DFT results

| Formula | Symmetry | Theory | Result |
|---|---|---|---|
| CsBSe2 | C2/c, no. 15 | r²SCAN+rVV10 | pressure coefficient of the mean refractive index 50.21 10⁻³ per GPa; maximum stress-optic coefficient 39.2 per TPa; maximum acousto-optic figure of merit M2 for longitudinal waves 122 10⁻¹⁵ s³/kg; highest value of the Brillouin figure n⁷p²/(ρv) 1308.1 10⁻⁹ m² s/kg |
| Cu2MnP2 | P-4m2, no. 115 | r²SCAN, from the Fermi surface | average plasma frequency 3.72 eV |
| CdHg2Cl4 | C2/m, no. 12 | HSE06+D3 | heat of formation -0.93 eV atom⁻¹ |
| AuCs3Te2 | R-3c, no. 167 | DFT-r2SCAN | mass density 4.47 g/cm³; ΔE vs. competing phases -24 meV atom⁻¹; E_coh 2.73 eV atom⁻¹ |
| Pb3UO6 | Pnma | r²SCAN, of the electrons alone, at long wavelengths | index of refraction 2.362; linear birefringence 0.094 |
| Nb5V4S | Amm2 | r²SCAN, from the Fermi surface | average plasma frequency 3.52 eV |
| rhombohedral arsenic tritelluride | - | mBJ | calculated TB-mBJ direct–fundamental bandgap difference ΔEg 0.00 eV |
| SnNiLa | Pnma, no. 62 | DFT-r2SCAN | magnetic moment per atom 0.00 μB per atom |